Calculations on BeTe4Zn3 [No. 115] with MS-B86bl yield an energy of formation of -0.42 eV/atom. With AM05, we obtain for BeBr3Cs [No. 12] (remark: doubtful: it includes the strain energy of another functional's geometry) an energy of formation of -1.42 eV/atom. With LDA, we obtain for TiMnRhGe [F-43m] an energy of formation of -0.63 eV/atom. Calculations on As2HfNbSi2 [No. 99] with PET-OMat-S (machine-learned potential) yield an energy of formation of -0.62 eV/atom. Calculations on Al3In3P2Sb4 [No. 156] with HSE06 yield an energy of formation of -0.27 eV/atom. With N12, we obtain for ordered Ba0.5Ca0.5O [No. 194] an energy of formation of -2.59 eV/atom. With HSE06, we obtain for Hg2MgSTe3Zn [No. 8] an energy of formation of -0.58 eV/atom. With r2SCAN, we obtain for FHOZn [No. 160] (started as Cm) an energy of formation of -1.80 eV/atom. With r2SCAN, we obtain for AsCs4Na2P [No. 187] an energy of formation of -0.41 eV/atom. Calculations on Hf2SiN [Immm] with HSE06 yield an energy of formation of -0.49 eV/atom. Calculations on FLu2NSe [No. 12] with r2SCAN yield an energy of formation of -2.61 eV/atom. Calculations on Sn3CdSSe3 [R3m] with PET-OMat-S (machine-learned potential) yield an energy of formation of -0.44 eV/atom. Calculations on SSe3Sn6Te2 [No. 25] with r2SCAN yield an energy of formation of -0.34 eV/atom. Calculations on AsIn4PSb2 [No. 160] with PBEsol yield an energy of formation of -0.10 eV/atom. With r2SCAN, we obtain for BaF6Mo [No. 166] an energy of formation of -3.31 eV/atom. Calculations on RhW3 [No. 225] with PET-OMat-S (machine-learned potential) yield an energy of formation of 0.24 eV/atom. With PBEsol, we obtain for Hg3S3SeTe2Zn3 [No. 8] an energy of formation of -0.36 eV/atom. With PBEsol, we obtain for Ag2GeMgS4 [No. 82] an energy of formation of -0.55 eV/atom. With PET-OMAD-S (machine-learned potential), we obtain for Pb3CdSeTe3 [Amm2] an energy of formation of -0.36 eV/atom. With r2SCAN, we obtain for CuPt8 [No. 139] an energy of formation of -0.06 eV/atom. With PET-MAD-S 1.6 (machine-learned potential), we obtain for InLa2Zn3Al4 [P-4m2] an energy of formation of -0.47 eV/atom. Calculations on BrCs2I3Pb [No. 71] with LDA (remark: doubtful: it includes the strain energy of another functional's geometry) yield an energy of formation of -1.48 eV/atom. With vdW-DF3-opt2, we obtain for Se3TeTiW [No. 156] an energy of formation of -0.64 eV/atom. Calculations on Pd2Y3Zn [No. 123] with r2SCAN yield an energy of formation of -0.74 eV/atom. Calculations on W2SiGe [Pmmm] with PBEsol yield an energy of formation of 0.28 eV/atom. Calculations on PtZr [No. 51] with HSE06 yield an energy of formation of -1.11 eV/atom. In the lab, PtZr (Cmcm) shows a formation enthalpy of -190 kJ/mol, or -0.99 eV/atom. Calculations on MgS3Se2Zn4 [No. 160] with PBEsol yield an energy of formation of -0.84 eV/atom. With vdW-DF3-opt2, we obtain for Ge4P4Ru [No. 1] an energy of formation of -0.23 eV/atom. With SevenNet-0 (machine-learned potential), we obtain for Ga4GeP2Se [No. 121] an energy of formation of -0.35 eV/atom. Calculations on N2ScY [No. 59] with PBEsol yield an energy of formation of -1.94 eV/atom. With r2SCAN, we obtain for PtSbSr [No. 187] an energy of formation of -1.09 eV/atom. Calculations on Hg3Se2Te2Zn [No. 25] with r2SCAN yield an energy of formation of -0.32 eV/atom.